| Formula | Symmetry | System | Functional | Remark | Result |
|---|---|---|---|---|---|
| Ta₂Nb₂C₃ | C2/m | (311̄) slab | DFT (r2SCAN) | - | surface energy 2.06 J/m² |
| betaII-lithium iron silicate | - | - | hybrid DFT (HSE06) | - | net moment 0.00 μB per atom |
| Ti₄ON₃ | Pm3̄m | neutral V_N | DFT (r2SCAN) | - | change of the net moment by a vacancy 0.00 μB |
| CdZnTe₂ | P4̄m2 | (112) slab | the study of adsorption in HSE06+D4 (starting from r2SCAN+rVV10's structures) | - | adsorption energy of CO by HSE06+D4 -0.33 eV |
| Bi₅S₈ | F4̄3m | - | r2SCAN+rVV10 | - | bulk modulus 36 GPa |
| Ni₅Ge₃ | C2/c | - | DFT (r2SCAN) | another defect is cheaper | energy of the cheapest swap of two unlike atoms 2.14 eV |
| CaYBiSe₄ | Pnma | - | hybrid DFT (HSE06) | - | computed least direct gap 2.45 eV; density 5.62 g/cm³; energy above competing phases 27 meV/atom |
| Ca₂AlF₇ | Pnma | - | r2SCAN+U, scaled to measurement | - | energy of Mn²⁺'s emission from r2SCAN+U 2.33 eV |